Q: What does WC give for Pt2CoNi2Al5 (C2/m) (+0.8% uniaxial strain along [010])?
A: The density of states within about 0.2 eV of the Fermi level is 0.422 states/eV per atom.

Task: estimate the GGA-PBEsol result for hexagonal close-packed lutetium.
Answer: density of states within about 0.2 eV of the Fermi level 1.645 states/eV per atom and mean Fermi velocity 3.031 10⁵ m/s

Q: What does r²SCAN give for Ba3CaN2O (P4/mmm)?
A: The density of states within about 0.2 eV of the Fermi level is 0.611 states/eV per atom.

Q: What does GGA-PBEsol give for WMo5 (C2/m) (+3% biaxial strain in the (100) plane, other dimensions held)?
A: The density of states within about 0.2 eV of the Fermi level is 0.597 states/eV per atom, the energy relative to the unstrained cell is 51.28 meV/atom and the mean in-plane stress, positive in tension is 16.90 GPa.

Q: What does GGA-PBEsol give for NbPS (Immm) (+1.5% uniaxial strain along [100], other dimensions held)?
A: The density of states within about 0.2 eV of the Fermi level is 0.580 states/eV per atom, the energy relative to the unstrained cell is 1.964 meV/atom and the uniaxial stress, positive in tension is 2.937 GPa.

Task: estimate the GGA-PBEsol result for RbCuVN2 (P-4m2).
Answer: density of states within about 0.2 eV of the Fermi level 0.433 states/eV per atom, spin polarisation near the Fermi level 39.69 % and largest spin moment on one atom 0.839 μB

Task: estimate the vdW-DF-cx result for SnVGe2 (P-4m2) (on the lattice of SnSiGe2).
Answer: density of states within about 0.2 eV of the Fermi level 0.728 states/eV per atom, mean Fermi velocity 2.218 10⁵ m/s, spin polarisation near the Fermi level 80.97 % and largest spin moment on one atom 1.161 μB

Task: estimate the r2SCAN+rVV10 result for SnWSe4 (P2/m).
Answer: density of states within about 0.2 eV of the Fermi level 0.337 states/eV per atom

Q: What does r²SCAN give for CdSnSe2 (P4/nmm)?
A: The density of states within about 0.2 eV of the Fermi level is 0.215 states/eV per atom.

Q: What does GGA-PBE give for SrCaVO4 (I4mm)?
A: The density of states within about 0.2 eV of the Fermi level is 0.302 states/eV per atom, the spin polarisation near the Fermi level is 81.93 % and the largest spin moment on one atom is 0.731 μB.

Q: What does PBEsol+D3(BJ) give for InGaPSb (P3m1)?
A: The density of states within about 0.2 eV of the Fermi level is 0.157 states/eV per atom and the mean Fermi velocity is 3.376 10⁵ m/s.

Task: estimate the DFT-LDA result for Hf3Nb3C4 (P3m1) (at 4 GPa).
Answer: density of states within about 0.2 eV of the Fermi level 0.599 states/eV per atom